Simulation summary

According to RPBE//rev-vdW-DF2, the reaction SiHN(CH3)2* → SiN(CH3)2* + H* on Si-terminated HfSi(210) (axes b < c < a) has an activation energy (E_a) relative to the adsorbed reactant state of 0.66 eV.
According to harmonic transition-state theory on rev-vdW-DF2, the reaction Co(CH2CHCH2)(CO)2* → Co(CO)2* + CH2CHCH2* on Co/Si-terminated CoSi(100) (remark: this method missed its lab check on barriers) has a log₁₀ of the forward rate constant k_f (s⁻¹) at 200 °C of 5.7, a log₁₀ of the forward rate constant k_f (s⁻¹) at 300 °C of 7.1, a log₁₀ of the forward rate constant k_f (s⁻¹) at 400 °C of 8.0 and a common logarithm of the rate constant of the back reaction in s⁻¹ per site, at 300 °C and unit coverages of 4.1.